Computed values

Formula & Case & Method & Remark & Log10 of the rate constant of the reaction from the adsorbed state in s⁻¹ (250 °C) \\
\hline
amorphous SiO2 with 4.1 OH per nm² & reaction aniline → NHPh* + H* (by N-H scission, opening one of the surface's Si-O bonds), 1.45 nm² cell, gas at 10 Pa & transition-state theory on rev-vdW-DF2//r2SCAN+rVV10 & this method missed its lab check on sticking probabilities; one patch of a glass that a learned potential made; the slab has a lower form; with estimated vibrations & -4.9 \\
a-Si3N4 with 4.3 NH2/nm² and 4.3 NH/nm² & reaction RuO4 → RuO4* (in which the surface's Si-N bond parts) at a full inhibitor layer of methanesulfonic acid (bound by MeSO3H + NH2* → CH3SO3* + NH3; 3.4 per nm²), 1.16 nm² slab cell, gas phase at 10 Pa & transition-state theory on optB88-vdW//r2SCAN+rVV10 & not checked against measurements; a structure isn't fully relaxed; from a constrained structure, not a true saddle; its edge-sharing tetrahedra may be unusually reactive; its electronic state is in doubt; one patch of a glass that a learned potential made; other bonds change too; the slab has a lower form; with estimated vibrations & -43.1 \\